Computed values

- PdNiGeSi [Pm]: MACE-MPA-0 (machine-learned potential) arithmetic mean of the Voigt and Reuss shear moduli 56.38 GPa, isotropic Young's modulus in the Voigt–Reuss–Hill (VRH) scheme 148.8 GPa
- Au2Bi2PNCl2 [R3m], 2 + 2 superlattice: rVV10 near-Fermi-level density of states (DOS, window half-width ≈ 0.4 eV) 0.409 states/eV per atom
- AgCu2In [P4/mmm, No. 123]: DFT (PBE) near-Fermi-level density of states (DOS, window half-width ≈ 0.4 eV) 0.287 states/eV per atom
- rock-salt ScN [Fm-3m]: SevenNet-l3i5 (machine-learned potential) longitudinal sound velocity vl (polycrystalline) 9.498 km s⁻¹, transverse sound velocity vt of the polycrystalline aggregate 5.726 km s⁻¹, θD from elastic constants 835.9 K; vs expt.: Debye temperature = 721 K